{"formula": "bixbyite dysprosium sesquioxide", "case": "W_Dy defect, Wyckoff site 8a, coordination number 6 with O ligands, mean distance 2.28 Å, optimal growth conditions for this dopant, elemental-referenced chemical potentials 0 eV (W) and -4.06 eV (Dy)", "xc": "r2SCAN with HSE06 band edges", "remark": "the guest's 4f shell is frozen; not checked against measurements", "E_f(q = +3, EF = E_VBM) [eV]": -8.13, "E_f(q = +2, EF = E_VBM) [eV]": -5.39, "E_f(q = +1, EF = E_VBM) [eV]": -1.86, "E_f(q = 0, EF = E_VBM) [eV]": 2.16, "E_f(q = -1, EF = E_VBM) [eV]": 7.59, "E_form (EF at midgap) [eV]": 0.05}
{"formula": "an isolated pair of neutral S and Ba atoms", "case": "lowest electronic state found, head-on collision, by centre-of-mass energy", "xc": "scalar-relativistic r2SCAN", "remark": "not checked against measurements", "internuclear separation at closest approach for E = 1 eV [angstrom]": 1.873, "internuclear separation at closest approach for E = 3 eV [angstrom]": 1.808, "internuclear separation at closest approach for E = 10 eV [angstrom]": 1.652, "internuclear separation at closest approach for E = 30 eV [angstrom]": 1.428, "internuclear separation at closest approach for E = 100 eV [angstrom]": 1.135, "internuclear separation at closest approach for E = 300 eV [angstrom]": 0.844}
{"formula": "Al at the Cu(111)/TaN(0001) coincidence interface with Ta-terminated WC-type TaN", "case": "solute coverage 1 atom per 0.66 nm², 4:3 coincidence cell, 30° rotation, TaN strained -0.6% and -0.6%", "xc": "r²SCAN", "remark": "this method missed its lab check; an idealized interface, with no sites tried inside the TaN; the host has moments that may be an artifact; the conductor would break within itself first", "Δ(2γ_int) per solute atom in the Rice-Wang model, solute on the TaN fracture surface (negative = embrittling) [eV]": 0.58, "ΔW_sep (solute on the TaN fracture surface) [J/m²]": 0.14}
{"formula": "hydroxylated α-Al₂O₃(0001) surface with 15.3 bridging OH groups per nm²", "case": "adsorbed product of the step O-H* + SiH2Cl2 → O-SiH2Cl* + HCl, coverage 0.73 × 10¹⁴ cm⁻²", "xc": "r2SCAN on r2SCAN+rVV10 geometries", "remark": "the product may have lower forms", "vacuum level (VL) shift due to the adsorbate, referenced to the adsorbate-free surface [eV]": 0.47}